When the Sc$_2$In$_4$O$_9$ (11$\bar{2}$0) surface (space group P$\bar{3}$c1) is calculated with DFT (r2SCAN), the surface energy γ is 1.5 J/m2.

We ran DFT (r2SCAN) on the (0001) surface of Mg3MoO6 (space group R3) and found that its surface energy γ is 1.0 J/m2.

We ran r2SCAN+rVV10 on the (110) surface of Ag2ZnSnS4 (space group I-4) and found that its surface energy γ is 0.8 J/m2.

When the (001) surface of Lu2CoAl4Ge2 (space group I4/mmm) (no spin) is calculated with DFT (r2SCAN), the surface energy γ is 1.1 J/m2.

When the Ti$_4$N (20$\bar{1}$) surface (space group C2/m) is calculated with DFT (r2SCAN), the surface energy γ is 2.1 J/m2.

We ran DFT (r2SCAN) on the (100) surface of Ca5Au2 (space group C2/c) and found that its surface energy γ is 0.6 J/m2.

When the (100) surface of Mn2Co3Al (space group Cmmm) is calculated with RPBE, the surface energy γ is 2.2 J/m2.

We ran DFT (r2SCAN) on the NaTaN$_2$ (101) surface (space group I$\bar{4}$2d) (remark: may be polar) and found that its surface energy γ is 1.8 J/m2.

We ran DFT (r2SCAN) on the ThAl$_3$ (10$\bar{1}$0) surface (space group P6$_3$/mmc) and found that its surface energy γ is 1.3 J/m2.

We ran DFT (r2SCAN) on the CaGa$_4$ (112) surface (space group I4/mmm) and found that its surface energy γ is 0.6 J/m2.

We ran r2SCAN+rVV10 on the Sc$_{16}$O$_{15}$ (11$\bar{2}$6) surface (space group R$\bar{3}$m) and found that its surface energy γ is 1.5 J/m2.

We ran DFT (r2SCAN) on the Y$_5$Si$_4$ (201) surface (space group P4$_1$2$_1$2) and found that its surface energy γ is 1.3 J/m2.

We ran DFT (r2SCAN) on the SrMg$_{16}$Al$_{12}$ (310) surface (space group I$\bar{4}$3m) and found that its surface energy γ is 0.8 J/m2.

We ran DFT (r2SCAN) on the Cr$_4$Re (110) surface (space group I4/m) and found that its surface energy γ is 2.8 J/m2.

We ran RPBE on the Pd$_{16}$B$_3$ (10$\bar{1}$) surface (space group C2/c) and found that its surface energy γ is 1.2 J/m2.

When the (101) surface of chalcopyrite CuAlS2 (space group I-42d) is calculated with DFT (r2SCAN), the surface energy γ is 0.6 J/m2.